First-principles data

Q: What does rev-vdW-DF2 give for the band of the skeletal bend at C bonded to O and Ru (mixed with the skeletal bend at Ru bonded to six C and O; the 2nd highest in wavenumber of 3 such; 2 modes per cell) at the reacting site after the step Ru(dmbd)(CO)3 → Ru(dmbd)(CO)2* + CO (dmbd = 2,3-dimethylbutadiene) on α-Al2O3(0001) (hydroxylated, bridging OH: 15.3 nm⁻²) (1.4 nm² cell) (remark: not checked against measurements; the product may have lower forms; less sure, as it couples to atoms that were held)?
A: The per-cell infrared absorption intensity for light polarized normal to the surface is 0.2 km/mol.

Q: What does PBEsol on r²SCAN geometries give for Ti-vacancy-assisted migration of Ti-site Ga in tetragonal C1 N1 Ti2 (I41/amd, No. 141) (an ordered alloy) (remark: not checked against measurements; activation energies built on it missed their lab check)?
A: The 3D migration barrier is 4.20 eV and the energy of the highest solute–vacancy exchange transition state above the lowest-energy solute–vacancy pair is 1.35 eV.

Task: estimate the HISS result for Sn_{Zn} in sphalerite ZnSe (net spin 1 μB at charge +1 and 0 μB at charge 0) (remark: from an extrapolated curve; such barriers missed their lab check, and real ones can be far lower).
Answer: ΔE_b for electron capture, q = +1 (classical, from potential energy curves along the configuration coordinate) 0.22 eV

Task: estimate the HSE06+D3(BJ) result for a vacant O site near the amorphous Al2O3/monolayer WSe2 interface (5.5 Å into the amorphous Al2O3 from interface 2, at a site bonded to 3 Al) (remark: one site in one model; this method missed its lab check).
Answer: one third of the trace of the 27Al hyperfine tensor A, atom with the most spin, charge state +1 614.5 MHz

Q: What does PBEsol give for an isolated Au adatom on Os(0001) (remark: the same calculation in r2SCAN+rVV10 missed its lab check on metal adatoms)?
A: The adatom binding energy relative to the free atom (negative = bound) is -3.721 eV.

Q: What does RPBE give for hexagonal Ge (P63/mmc, No. 194) (hexagonal-diamond structure, in tension along [10-10], other stresses relaxed)?
A: The true stress in tension at 1% strain is 1.08 GPa, the true stress in tension at 2.5% strain is 2.62 GPa, the true stress in tension at 5% strain is 5.02 GPa, the true stress in tension at 7.5% strain is 6.98 GPa, the true stress in tension at 10% strain is 8.47 GPa and the true stress in tension at 12.5% strain is 9.64 GPa.

Q: What does r²SCAN on r²SCAN+rVV10 geometries give for an F atom (bonded to Ga of the surface) of the adsorbed product of the step WF6 → WF5* + F* on clean (10-10) surface of GaN (coverage 1.01 per nm²) (remark: the product may have lower forms)?
A: The Bader atomic charge q(F) in the electronic ground state is -0.73 e, the atoms-in-molecules (AIM) charge on F with the core vacancy present and its charge counted is 0.01 e and the increase in the adsorbate's Bader electron population with the core hole (an overestimate of the charge transfer) is 0.19.

Q: What does optB88-vdW//rev-vdW-DF2 give for Ru(EtCp)2 adsorbed on Ru(10-15) precovered with 5.9 O per nm² (1.69 nm² cell) (remark: the same calculation in rev-vdW-DF2 missed its lab check on clean surfaces; the layer rearranges into a higher form than its reference, and a lower one may exist; an adsorbate's ring lies on the surface, and has nearly left its metal; an adsorbed state may be short-lived; the search may have missed a lower arrangement of the layer)?
A: The adsorption energy (negative values indicate binding) is -2.27 eV and the weakening of adsorption relative to the clean surface (positive if weaker) is 0.59 eV.

Q: What does PBEsol on r²SCAN+rVV10 geometries give for rock-salt SrO with 1 Mg for Sr in 16 formula units (stress-free, space group R3m, pseudocubic axes a ≤ b ≤ c) (remark: this method missed its lab check)?
A: The ε_∞,aa is 3.86, the high-frequency relative permittivity ε_∞ in the b direction is 3.86 and the clamped-ion dielectric constant in the c direction is 3.86.

Task: estimate the ωB97X-D3(BJ) result for an intermediate of the gas-phase ligand exchange Ru(CH3)Cp(CO)2 + GeH4 → RuHCp(CO)2 + GeH3CH3 (singlet, whose only reacting bonds are the old Ru-C and the new Ru-H).
Answer: r(Ge–C) for the bond made in the reaction 2.56 Å and MBO of the Ge–C bond that forms in the reaction 0.25

Task: estimate the PBEsol on r²SCAN geometries result for one Ag interstitial in phosphorus-doped silica glass with one P per eight Si (charge +1, mean over cells) (remark: not checked against measurements; the glass is a bond-switching model).
Answer: E_m (10 Å, from lowest-energy site) 1.00 eV

Task: estimate the r2SCAN result for an O atom (bonded to 3 In; 2.31 Å from the defect) at interstitial H (charge -1; as a hydroxyl; nearest metals Ga at 2.6 Å, In at 2.7 Å, In at 2.8 Å, In at 3.0 Å and In at 3.4 Å) in a-InGaZnO (In:Ga:Zn = 3:2:1) (remark: not checked against measurements; a learned potential made the glass; it may ionize in a larger cell; metals trap two of the electrons, and in HSE06 such forms are almost never as stable as charge +1; without the cell's charged background, about 0.2 eV higher per unit of positive charge; with the core hole its sign may differ).
Answer: initial-state O 1s core-level shift (CLS) from the mean O binding energy in the defect-free film -0.36 eV and initial-state O 1s core-level binding energy shift relative to the same atom in the defect-free structure -0.24 eV